Simulation summary

Within EAM (force field), intermetallic Fe4Pt3Ag2 in C2/m, monoclinic is found to have an atomic volume of 13.5 Å^3/atom.

the niobium molybdenum arsenide Nb3MoAs6 in Cm, monoclinic (under 9 GPa pressure) was studied in DFT (PBEsol), where its atomic volume equals 16.9 Å^3/atom.

Within DFT (r2SCAN), Ba3NaMg4 in P4/mmm is found to have an atomic volume of 38.6 Å^3/atom.

WSiC2 in R3m, rhombohedral (-0.8% uniaxial strain parallel to [1-100]) was studied in DFT (PBEsol), where its atomic volume equals 11.5 Å^3/atom.

intermetallic RhCuIn3 in I4mm, tetragonal was studied in PET-OMat-S (machine-learned potential), where its atomic volume equals 19.2 Å^3/atom.

Co2WSi3 in P-4m2 (-0.8% biaxial strain in the (001) plane) was studied in hybrid DFT (HSE06), where its atomic volume equals 13.1 Å^3/atom.

the magnesium beryllium selenide MgBe3Se4 in P-43m, cubic (biaxially strained by +3% in the (001) plane) was studied in hybrid DFT (HSE06), where its atomic volume equals 19.8 Å^3/atom.

Within hybrid DFT (HSE06), FrKNaSb in P-3m1 is found to have an atomic volume of 44.4 Å^3/atom.